tBuNH2 adsorbed on amorphous SiO2 with 4.1 OH per nm², coverage 0.69 per nm², intact by ωB97M-V//r2SCAN+rVV10 (remark: the same calculation in r2SCAN+rVV10 missed its lab check; one small patch, and a learned potential made the glass; the surface is metastable, as it has a lower form; at best metastable, as a reacted form is lower in r2SCAN+rVV10) -> E_ads (negative for stable adsorption) -1.15 eV
cyclo[CH(SiI₃)CHCHCHCH](ads) on CoSi₂(111), Si-terminated by optB88-vdW//rev-vdW-DF2 (remark: the same calculation in rev-vdW-DF2 missed its lab check) -> adsorption energy (negative values indicate binding) -1.22 eV, reaction energy of formation from gaseous HI, SiH₄, CH₄ and H₂ 2.49 eV
RuCp2 adsorbed on amorphous InGaZnO4 with 6.9 OH per nm², adsorbed as the whole molecule, 0.86 per square nanometre by ωB97M-V//r2SCAN+rVV10 (remark: not checked against measurements; one small patch, and a learned potential made the glass; the surface is metastable, as it has a lower form) -> E_ads (negative for stable adsorption) -1.01 eV
SiMe3(NMe2) adsorbed on fluorinated monoclinic HfO2(001), with 7.6 bridging F per nm², adsorbed as the whole molecule, 0.95 per square nanometre by ωB97M-V//r2SCAN+rVV10 (remark: not checked against measurements; one of several forms of this termination; the surface is metastable, as it has a lower form) -> E_ads (negative for stable adsorption) -1.42 eV